According to r²SCAN, Y4MgRu2Cu (R-3m, No. 166) has a R(450 nm) of 46 %, a R(550 nm) of 48 %, a R(633 nm) of 49 % and a R(650 nm) of 50 %.
At the r²SCAN level, CaRh3SnSi (P-6m2) shows a R(450 nm) of 49 %, a R(550 nm) of 63 %, a R(633 nm) of 65 % and a R(650 nm) of 64 %.
At the r²SCAN level, Ni2Ge (dinickel germanide) (P2_1/m, No. 11) shows a R(450 nm) of 49 %, a R(550 nm) of 56 %, a R(633 nm) of 61 % and a R(650 nm) of 62 %.
At the r²SCAN level, Ni4Pd2Pt (Cmmm, No. 65) shows a R(450 nm) of 62 %, a R(550 nm) of 68 %, a R(633 nm) of 72 % and a R(650 nm) of 73 %.
According to r²SCAN, Heusler Ru2HfSn has a R(450 nm) of 44 %, a R(550 nm) of 54 %, a R(633 nm) of 52 % and a R(650 nm) of 51 %.
According to r²SCAN, Rh2ZnB2 (I4/mmm, No. 139) has a R(450 nm) of 44 %, a R(550 nm) of 44 %, a R(633 nm) of 42 % and a R(650 nm) of 42 %.
According to r²SCAN, Ag2Au4Sn (Cmmm, No. 65) has a R(450 nm) of 61 %, a R(550 nm) of 74 %, a R(633 nm) of 78 % and a R(650 nm) of 79 %.
According to r²SCAN, YbAg2 (I4/mmm, No. 139) has a R(450 nm) of 47 %, a R(550 nm) of 52 %, a R(633 nm) of 67 % and a R(650 nm) of 69 %.
At the r²SCAN level, La2YbH8 (Immm, No. 71) shows a R(450 nm) of 26 %, a R(550 nm) of 19 %, a R(633 nm) of 19 % and a R(650 nm) of 19 %.
According to r2SCAN+rVV10, AuAlSe2 (P2_1/m, No. 11) has a R(450 nm) of 21 %, a R(550 nm) of 19 %, a R(633 nm) of 20 % and a R(650 nm) of 20 %.
At the r²SCAN level, Hf2Zr3TaN6 (C2/m, No. 12) shows a R(450 nm) of 80 %, a R(550 nm) of 89 %, a R(633 nm) of 92 % and a R(650 nm) of 92 %.
At the r²SCAN level, Y2NiPdGa4 (Amm2, No. 38) shows a R(450 nm) of 48 %, a R(550 nm) of 52 %, a R(633 nm) of 56 % and a R(650 nm) of 56 %.